Simulation summary

* Al₈Co (I4/mmm): SevenNet-0 (machine-learned potential) average volume per atom 15.4 Å3/atom
* Zn₃MgO₄ (Pm), +0.75% uniaxial strain along [001]: PBEsol maximum first-shell O–neighbour separation r_max 1.993 angstrom, mean strain normal to the load axis -0.273 %
* Pd₃Co (Pmmn), spins parallel: r2SCAN D(E) averaged from about 0.4 eV below to about 0.4 eV above E_F 0.941 states/eV per atom, spin polarization around the Fermi energy -61.80 %, largest local magnetic moment (spin contribution) 2.373 μ_B; vs experimental value: Pd3Co (phase not stated): ordered moment 1.92 μB (for Co, neutron diffraction)
* PuZn2 (P6/mmm): r2SCAN total magnetic moment per atom 1.84 μB/atom
* Rh₄SmLaSi₄ (Cmmm), -1% biaxial strain in the (010) plane: PBEsol+DMFT quasiparticle mass enhancement 1.038
* Li6PSe5Cl (F-43m): LDA calculated minimum vertical band gap 0.958 eV
* RhCo2Ni8 (C2/m), -2.4% biaxial strain in the (010) plane, other dimensions held: r2SCAN total magnetic moment per atom 0.91 μB/atom
* Mg4ZnSSe4 (P1), -1% uniaxial strain along [001]: r2SCAN reciprocal of the direction-averaged inverse hole effective mass 0.654 m_e, energy relative to the unstrained structure 0.444 meV/atom, uniaxial stress (tension positive) -0.550 GPa